DFT results

Within DFT (r2SCAN), Cd₄Al₆O₁₃ (I4̄3m) is found to have a mass density of 4.18 g cm⁻³, an E_hull (compound itself excluded from the hull) of 34 meV per atom and an E_coh of 5.29 eV per atom.
KCdP (P63/mmc) was studied in DFT (r2SCAN), where its mass density equals 3.64 g cm⁻³, its E_hull (compound itself excluded from the hull) equals -91 meV per atom and its E_coh equals 2.25 eV per atom.
Within DFT (r2SCAN), Tl₃₁Cu(P₂O₇)₈ (P3) is found to have a mass density of 7.37 g cm⁻³, an E_hull (compound itself excluded from the hull) of 17 meV per atom and an E_coh of 4.48 eV per atom.
Ag₂TlP₂ (Cmcm) was studied in DFT (r2SCAN), where its mass density equals 7.33 g cm⁻³, its E_hull (compound itself excluded from the hull) equals 69 meV per atom and its total density of states (TDOS) at E_F equals 0.34 per eV per atom.
Within DFT (r2SCAN), K₁₂BaY₁₃SbS₂₅ (P1) is found to have a mass density of 3.26 g cm⁻³, an E_hull (compound itself excluded from the hull) of 17 meV per atom and an E_coh of 4.88 eV per atom.
ordered Mg₀.₅Zn₀.₅O (P2/m) was studied in DFT (r2SCAN), where its mass density equals 4.87 g cm⁻³, its E_hull (compound itself excluded from the hull) equals 136 meV per atom and its E_coh equals 4.38 eV per atom.
Co3AsO8 (C2/m) was studied in r2SCAN+U, where its mass density equals 5.10 g cm⁻³ and its E_hull (compound itself excluded from the hull) equals 139 meV per atom.
Sr₂Ca₅Cd₂Se₃S₆ (P3̄m1) was studied in r2SCAN+rVV10, where its mass density equals 3.95 g cm⁻³, its E_hull (compound itself excluded from the hull) equals 33 meV per atom and its E_coh equals 4.51 eV per atom.
CoCrO₄ (P622) was studied in r2SCAN+U+rVV10, where its mass density equals 2.16 g cm⁻³ and its E_hull (compound itself excluded from the hull) equals 135 meV per atom. Experimentally, CoCrO4 (phase not stated) has a density of 4 g/cm³ (298 K).
YSc2Mo4Ge2Si2 (Immm) was studied in DFT (r2SCAN), where its mass density equals 6.53 g cm⁻³, its E_coh equals 5.28 eV per atom and its total density of states (TDOS) at E_F equals 0.561 per eV per atom.
Mg4TiPd5 (Cmmm) was studied in DFT (r2SCAN), where its mass density equals 7.14 g cm⁻³, its E_hull (compound itself excluded from the hull) equals 10 meV per atom, its E_coh equals 3.88 eV per atom and its total density of states (TDOS) at E_F equals 0.39 per eV per atom.
Within DFT (r2SCAN), TiNb₃Al₈ (P4/mmm) is found to have a mass density of 4.69 g cm⁻³, an E_hull (compound itself excluded from the hull) of 24 meV per atom, an E_coh of 4.83 eV per atom and a total density of states (TDOS) at E_F of 0.26 per eV per atom.
V2MoO8 (Cmm2) was studied in r2SCAN+rVV10, where its mass density equals 3.82 g cm⁻³, its E_hull (compound itself excluded from the hull) equals 48 meV per atom and its E_coh equals 5.82 eV per atom.
Within DFT (r2SCAN), ZnCo2N2 (P-3m1) is found to have a mass density of 7.61 g cm⁻³, an E_hull (compound itself excluded from the hull) of 310 meV per atom, an E_coh of 3.83 eV per atom and a total density of states (TDOS) at E_F of 0.21 per eV per atom.
Within DFT (r2SCAN), BaNi₅Ga₃ (P6̄m2) is found to have a mass density of 7.56 g cm⁻³, an E_hull (compound itself excluded from the hull) of 45 meV per atom, an E_coh of 4.07 eV per atom and a total density of states (TDOS) at E_F of 0.57 per eV per atom.
Within DFT (r2SCAN), CsIr₃O₆ (Cmcm) is found to have a mass density of 7.63 g cm⁻³, an E_hull (compound itself excluded from the hull) of 72 meV per atom, an E_coh of 4.87 eV per atom and a total density of states (TDOS) at E_F of 0.81 per eV per atom.
Within DFT (r2SCAN), CuPt3O4 (Cmmm) is found to have a mass density of 11.97 g cm⁻³, an E_hull (compound itself excluded from the hull) of 39 meV per atom, an E_coh of 4.59 eV per atom and a total density of states (TDOS) at E_F of 0.39 per eV per atom.
Within r2SCAN+rVV10, Pd7PtIn2Al2 (Pm) is found to have a mass density of 11.03 g cm⁻³, an E_hull (compound itself excluded from the hull) of 38 meV per atom, an E_coh of 4.85 eV per atom and a total density of states (TDOS) at E_F of 0.42 per eV per atom.
HfTiSi₃Se (Cmcm) was studied in DFT (r2SCAN), where its mass density equals 6.45 g cm⁻³, its E_hull (compound itself excluded from the hull) equals 5 meV per atom, its E_coh equals 5.41 eV per atom and its total density of states (TDOS) at E_F equals 0.18 per eV per atom.
Hf3Pt3Sb4 (I-43d) was studied in DFT (r2SCAN), where its mass density equals 12.85 g cm⁻³ and its E_coh equals 5.42 eV per atom.
Within DFT (r2SCAN), PbV2O6 (C2/m) is found to have a mass density of 5.18 g cm⁻³ and an E_coh of 5.55 eV per atom. In experiments on PbV2O6 (Pnma), the density is 5.88 g/cm³.
Within r2SCAN+rVV10, NiCrO4 (Cmcm) is found to have a mass density of 4.35 g cm⁻³, an E_hull (compound itself excluded from the hull) of -89 meV per atom and an E_coh of 5.03 eV per atom.
Bi₅Ir₃Mo₁₂O₄₈ (P1) was studied in DFT (r2SCAN), where its mass density equals 4.58 g cm⁻³ and its E_coh equals 5.28 eV per atom.
Within DFT (r2SCAN), Mn₂Au₂OS₃ (P6̄m2) is found to have a mass density of 7.24 g cm⁻³, an E_hull (compound itself excluded from the hull) of 127 meV per atom, an E_coh of 3.86 eV per atom and a total density of states (TDOS) at E_F of 0.28 per eV per atom.